Computed values

ScNbAl$_{4}$ (space group F$\bar{4}$3m) | PET-OMat-S (machine-learned potential) | longitudinal sound velocity v$_{l}$ (polycrystalline): 7.621 km/s | shear sound speed (polycrystalline): 4.788 km/s | θ$_{D}$ from the mean sound velocity: 610.9 K
L12 AuNi$_{3}$ | PBEsol | average DOS within approximately ±0.2 eV of the Fermi level: 1.679 states/eV per atom | mean Fermi velocity ⟨v$_{F}$⟩: 1.950 10⁵ m/s | DOS spin polarization near E$_{F}$: -77.88 % | VRH shear modulus G: 82.71 GPa | Young's modulus (Voigt–Reuss–Hill average): 219.6 GPa | elastic tensor component C$_{11}$: 281.8 GPa